With r2SCAN+U, we obtain for rubidium plutonium fluoride (RbPu2F8) (space group C2/m) a cell volume per atom of 15.7 Å³ per atom. With r2SCAN+rVV10, we obtain for sodium cerium bromide (Na2CeBr6) (space group R-3) a cell volume per atom of 31.7 Å³ per atom. Calculations on actinium cobalt rhodium oxide (AcCoRhO6) (space group P312) with r2SCAN+U yield a cell volume per atom of 13.2 Å³ per atom. With DFT-r2SCAN, we obtain for intermetallic ScPtAu2 (space group P4mm) a cell volume per atom of 17.6 Å³ per atom. With r2SCAN+rVV10, we obtain for Cs2CuMoS4 (space group Fddd) a cell volume per atom of 29.4 Å³ per atom. Calculations on Ca2MgAu2Al3 (space group Cm) with DFT-r2SCAN yield a cell volume per atom of 21.0 Å³ per atom. With DFT-r2SCAN, we obtain for lanthanum nickel antimonide (LaNi2Sb2) (space group P4/nmm) a cell volume per atom of 20.2 Å³ per atom. Calculations on tantalum niobium indium carbide (Ta3NbIn2C2) (space group P3m1) with DFT-r2SCAN yield a cell volume per atom of 15.6 Å³ per atom. With DFT-r2SCAN, we obtain for Eu4Ge3Si (space group Pmm2) a cell volume per atom of 25.8 Å³ per atom. Calculations on Zr2Br3Cl (space group Pmn2_1) with r2SCAN+rVV10 yield a cell volume per atom of 25.1 Å³ per atom. With DFT-r2SCAN, we obtain for Ca3H5Cl (space group Cmcm) a cell volume per atom of 13.7 Å³ per atom. With r2SCAN+rVV10, we obtain for cesium cerium promethium selenide (Cs2CePmSe4) (space group P2/m) a cell volume per atom of 34.3 Å³ per atom. With r2SCAN+rVV10, we obtain for potassium thallium rhodium chloride (K2TlRhCl6) (space group R-3) a cell volume per atom of 27.6 Å³ per atom. With DFT-r2SCAN, we obtain for Ta5GaAlSn (space group Fmmm) a cell volume per atom of 17.4 Å³ per atom. With DFT-r2SCAN, we obtain for intermetallic Co3IrAl4 (space group P4/mmm) a cell volume per atom of 11.9 Å³ per atom. Calculations on cesium sodium magnesium oxide (CsNaMgO2) (space group C2/c) with DFT-r2SCAN yield a cell volume per atom of 16.7 Å³ per atom.